Computed values

formula; symmetry; case; expt.; theory; remark; result
AgTeO3; No. 12; -; -; r2SCAN+D3(BJ); -; density of states within about 0.4 eV of the Fermi level 0.415 states/eV per atom
LaSnSe (100) surface; No. 129; thickness t = 16.7 Å; -; HSE06; doubtful; density of states within about 0.2 eV of the Fermi level 0.294 states/eV per atom
TlBr; No. 194; -; TlBr (CsCl structure, Pm-3m): smallest direct gap = 3.02 eV (4.2 K, X6+ to X6-); GW (G₀W₀@r2SCAN); -; calculated smallest direct gap 3.601 eV
MnFe4Co (11-20) surface; No. 156; thickness t = 6.1 Å; -; PBEsol; doubtful; work function 4.22 eV
ScPtSn; No. 189; -; -; HSE06; -; calculated band gap 0.00 eV
Ta3TiSi4; No. 36; -; -; PBEsol; -; volume 14.9 Å³ per atom
ScPt2In; P4/mmm; (110) surface, 12.1 Å film; -; PBEsol; -; surface energy 1.02 J/m²
Hf2TiIrO8 (010) surface; No. 35; thickness t = 10.1 Å; -; HISS; -; net magnetic moment 0.08 μB per atom